According to RPBE on r²SCAN geometries, iron diffusion by exchange with a vacancy in Ta [Im-3m] (on Ta's site, paired with a vacancy of Ta) has a local magnetic moment on Fe in the transition state of 2.13 Bohr magnetons. At the PBEsol on r²SCAN geometries level, Fe on Ti's site in Ti2CN [I41/amd] (an ordered alloy) shows a Fe site moment, m(Fe) of 2.10 Bohr magnetons. At the optB86b-vdW on r²SCAN geometries level, iron substituting for silicon in Si3Ti5 [P6_3/mcm] shows a Fe site moment, m(Fe) of 0 Bohr magnetons. According to optB86b-vdW on r²SCAN geometries, the iron interstitial in AlCTi2 [P6_3/mmc] has a Fe site moment, m(Fe) of 1.26 Bohr magnetons. At the optB86b-vdW on r²SCAN geometries level, Fe on Pt's site in PtAl2 [Fm-3m] shows a Fe site moment, m(Fe) of 0.68 Bohr magnetons.